Calculated properties

RPBE on rescaled r²SCAN geometries gives oxygen trapped by the boron vacancy in NbB2 in #191 (O with 1 neighboring B, incl. vacancy formation, μ_O from H2O with H2 released, μ_B from pure B) (remark: not checked against measurements; the real crystal is probably full of vacancies, unlike this ideal one) a solution energy without ZPE correction of 3.68 eV and an energy of dissolution (r2SCAN ZPVE included) of 3.47 eV.
DFT (r2SCAN) gives an extra Ta atom in amorphous W4N (relaxed from the largest voids, mean over sites) (remark: not checked against measurements; a learned potential made the glass) a dissolution energy relative to bulk Ta of 0.35 eV.
DFT (r2SCAN) gives Ni-site Ti in Ni2Si in #62 (most stable of the symmetry-inequivalent sites) (remark: not checked against measurements) a heat of solution of titanium (references: bulk Ti and bulk Ni) of 0.25 eV.
DFT (r2SCAN) gives Hf on V's site in V2N in P-31m (rich limits set by the pure elements or spontaneous vacancies, ignoring other compounds) (remark: not checked against measurements) a defect formation energy of dissolved Hf, V-rich chemical potentials, bulk Hf reference of 0.37 eV and a defect formation energy of dissolved Hf, N-rich chemical potentials, bulk Hf reference of -1.27 eV.
optB86b-vdW on r²SCAN geometries predicts that Au-site Ti in AuAl2 in #225 (remark: not checked against measurements) has a heat of solution of titanium (references: bulk Ti and bulk Au) of 3.39 eV.
RPBE on r²SCAN geometries predicts that an additional gold atom in the amorphous TaN matrix (largest-void insertion with ionic relaxation, mean of the per-site values) (remark: not checked against measurements; a learned potential made the glass; an estimate, as the glass settled further at some sites) has a dissolution energy relative to bulk Au of 1.01 eV.
optB86b-vdW on r²SCAN geometries gives Cr on Ni's site in NiAl in Pm-3m (rich limits set by the pure elements or spontaneous vacancies, ignoring other compounds) (remark: not checked against measurements) a defect formation energy of dissolved Cr, Ni-rich chemical potentials, bulk Cr reference of 1.83 eV and a defect formation energy of dissolved Cr, Al-rich chemical potentials, bulk Cr reference of 0.77 eV.
optB86b-vdW on r²SCAN geometries predicts that Si-site Au in Pd2Si in #189 (lowest of the nonequivalent sites, elemental-reference or zero-vacancy-energy bounds for the rich limits, equilibrium with other compounds disregarded) (remark: not checked against measurements) has a defect formation energy of dissolved Au, Pd-rich chemical potentials, bulk Au reference of -0.11 eV and a defect formation energy of dissolved Au, Si-rich chemical potentials, bulk Au reference of 1.91 eV.
DD-PBE0 on r²SCAN geometries gives an extra Ru atom in amorphous TeO2 (charge +1, Fermi level at mid-gap, mean over cells' lowest sites) (remark: not checked against measurements; a learned potential made the glass) an insertion energy relative to an isolated Ru atom of -4.77 eV.
RPBE on r²SCAN geometries gives Ta-site Sn in Ta5N6 in #193 (most stable of the symmetry-inequivalent sites) (remark: not checked against measurements) a heat of solution of tin (references: bulk Sn and bulk Ta) of 4.38 eV.
PBEsol on r²SCAN geometries gives a-SiOₓ with x = 1.5 and one extra Ni atom (net charge +2, Fermi energy at midgap, cell average over ground-state sites) (remark: not checked against measurements; the glass is a bond-switching model; this method may prefer other sites) a dissolution energy relative to bulk Ni of 5.01 eV and an insertion energy relative to an isolated Ni atom of -0.45 eV.
DFT (r2SCAN) predicts that Re in an interstitial position in RuSi in #221 (remark: not checked against measurements; it pushes an atom of Ru off its site) has a dissolution energy of Re, referenced to bulk Re of 7.79 eV.
PBEsol on r²SCAN geometries gives interstitial Ga in Ti2CN in I41/amd (an ordered alloy) (remark: not checked against measurements; it pushes an atom of N off its site) a dissolution energy of Ga, referenced to bulk Ga of 8.50 eV.
DFT (r2SCAN) predicts that Si-site Ga in Ti5Si3 in #193 (chemical potentials bounded by the elemental phases or spontaneous vacancy formation, competing compounds not considered) (remark: not checked against measurements) has a defect formation energy of dissolved Ga, Ti-rich chemical potentials, bulk Ga reference of -1.35 eV and a defect formation energy of dissolved Ga, Si-rich chemical potentials, bulk Ga reference of 0.82 eV.
PBEsol on r²SCAN geometries predicts that an extra Co atom in organosilicate glass (SiCOH) with CH2 as a quarter of its bridges (charge +2, Fermi level at mid-gap, mean over cells' lowest sites) (remark: not checked against measurements; the glass is a bond-switching model) has a dissolution energy relative to bulk Co of 5.99 eV and an insertion energy relative to an isolated Co atom of 0.17 eV.
HSE06 on r²SCAN geometries predicts that an additional lithium atom in the amorphous TiSi2O6 matrix (net charge +1, Fermi energy at midgap, cell average over ground-state sites) (remark: not checked against measurements; a learned potential made the glass) has an insertion energy relative to an isolated Li atom of -4.86 eV.
DFT (r2SCAN) gives Al-site Ga in RuAl in #221 (remark: not checked against measurements) a heat of solution of gallium (references: bulk Ga and bulk Al) of 0.72 eV.
RPBE on r²SCAN geometries predicts that Al-site In in Ru2Al3 in #139 (most stable of the symmetry-inequivalent sites) (remark: not checked against measurements) has a heat of solution of indium (references: bulk In and bulk Al) of 1.74 eV.
PBEsol on r²SCAN geometries predicts that substitutional Os in Zr in #194 (remark: not checked against measurements) has a dissolution energy of Os, referenced to bulk Os of 0.41 eV.
RPBE on r²SCAN geometries gives Ge on Ti's site in TiC in Fm-3m (rich limits set by the pure elements or spontaneous vacancies, ignoring other compounds) (remark: not checked against measurements) a defect formation energy of dissolved Ge, Ti-rich chemical potentials, bulk Ge reference of 4.67 eV and a defect formation energy of dissolved Ge, C-rich chemical potentials, bulk Ge reference of 4.17 eV.
DFT (r2SCAN) predicts that interstitial Pb in a-SiN:H with 20 at.% H (net charge +1, Fermi energy at midgap, cell average over ground-state sites) (remark: not checked against measurements; the glass is a bond-switching model; the guest binds to a flaw of the glass in some cells) has a dissolution energy relative to bulk Pb of 2.14 eV and an insertion energy relative to an isolated Pb atom of -0.67 eV.
DFT (r2SCAN) predicts that an additional rhenium atom in the amorphous Ta2N matrix (largest-void insertion with ionic relaxation, mean of the per-site values) (remark: not checked against measurements; a learned potential made the glass) has a dissolution energy relative to bulk Re of 0.67 eV.
RPBE on r²SCAN geometries predicts that Zr-site Mg in ZrC in #225 (remark: not checked against measurements) has a heat of solution of magnesium (references: bulk Mg and bulk Zr) of 4.40 eV.
RPBE on r²SCAN geometries gives Ta-site Sc in TaC in #225 (remark: not checked against measurements) a heat of solution of scandium (references: bulk Sc and bulk Ta) of -0.98 eV.